DFT results

PBE predicts that the MnP-type nickel monosilicide(001) surface (space group Pnma, no. 62) (5.5 Å film) has a work function φ of 4.3 eV. When NiSi (Pnma) is measured, the work function is 4.82 eV.
PBE gives the alpha-tungsten diphosphide(110) surface (8.7 Å film) a work function φ of 4.9 eV.